First-principles data

Zr2NbN3 in P-3m1, (10-10) slab, 8.3 Å film / optB88-vdW / DOS within ~0.2 eV of EF: 0.566 states/eV per atom